First-principles data

compound & system & functional & remark & film energy relative to the polar orthorhombic phase (Pca2_1) film [meV per formula unit] \\
\hline
noncentrosymmetric orthorhombic Pca2₁ polymorph of HfO$_{2}$ & in-plane lattice fixed to the polar phase's (101) plane at +2% biaxial strain, most stable orientation of this phase & LDA & not checked against measurements & 0.0 \\